{"formula": "HfTi₄V₂N₇", "sg": "R3m, No. 160", "case": "-0.75% biaxial strain in the (0001) plane", "xc": "PBEsol", "mean atomic volume [Å3/atom]": 9.3}